Simulation summary

## AlGaSb2 (P-4m2, #115)
PBEsol results
formation enthalpy: -0.1 eV/atom

## Cu5AgCl6 (P3m1, #156)
PET-OMat-S+D3(BJ) (machine-learned potential) results
remark: without LO-TO splitting
highest optical phonon frequency at Γ: 284 1/cm